First-principles data

| crystal | symmetry | case | theory | remark | result |
|---|---|---|---|---|---|
| pyrophyllite dehydroxylate (Al2Si4O11) | - | Si-site B (B_Si) | the study of a defect in DD-RSH-CAM (with r²SCAN+rVV10's lattice and size correction) | - | donor level below the CBM (DD-RSH-CAM) 8.20 eV; DD-RSH-CAM acceptor transition level of the defect relative to the valence band maximum 3.34 eV; min(ET − EV, EC − ET) for the deepest defect level in DD-RSH-CAM 3.34 eV |
| orthorhombic SnBrCl | Pnma | Ag interstitial defect (Ag_i) | the study of a defect in DD-RSH-CAM (with r²SCAN+rVV10's lattice and size correction) | - | donor level below the CBM (DD-RSH-CAM) 1.07 eV; DD-RSH-CAM acceptor transition level of the defect relative to the valence band maximum 2.86 eV; min(ET − EV, EC − ET) for the deepest defect level in DD-RSH-CAM 1.07 eV |
| zinc-blende indium phosphide | F-43m | N interstitial defect (N_i) | the study of a defect in DD-RSH-CAM (with r²SCAN+rVV10's lattice and size correction) | - | donor level below the CBM (DD-RSH-CAM) 0.70 eV; min(ET − EV, EC − ET) for the deepest defect level in DD-RSH-CAM 0.70 eV |
| rhombohedral Y3InO6 | R-3 | Y-on-In antisite defect (Y_In) | the study of a defect in DD-RSH-CAM (with r²SCAN's lattice and size correction) | - | donor level below the CBM (DD-RSH-CAM) 5.43 eV |
| moissanite-6H (silicon carbide) | - | S interstitial defect (S_i) | the study of a defect in DD-RSH-CAM (with r²SCAN's lattice and size correction) | - | donor level below the CBM (DD-RSH-CAM) 2.21 eV; min(ET − EV, EC − ET) for the deepest defect level in DD-RSH-CAM 0.94 eV |
| tetragonal ZnIn2SnAs4 | I-42m | As-on-Zn antisite defect (As_Zn) | a hydrogen-like model (on r²SCAN+rVV10's band mass) | a hydrogen-like estimate | donor level below the CBM (DD-RSH-CAM) 0.00 eV |
| orthorhombic MgSiAsP | I212121 | C interstitial defect (C_i) | the study of a defect in DD-RSH-CAM (with r²SCAN's lattice and size correction) | - | donor level below the CBM (DD-RSH-CAM) 1.03 eV; DD-RSH-CAM acceptor transition level of the defect relative to the valence band maximum 1.93 eV; min(ET − EV, EC − ET) for the deepest defect level in DD-RSH-CAM 1.00 eV |
| Ag2GeTe2S | Cmc21 | interstitial Na | the study of a defect in DD-RSH-CAM (with r²SCAN+rVV10's lattice and size correction) | - | donor level below the CBM (DD-RSH-CAM) 0.48 eV; DD-RSH-CAM acceptor transition level of the defect relative to the valence band maximum 0.41 eV; min(ET − EV, EC − ET) for the deepest defect level in DD-RSH-CAM 0.41 eV |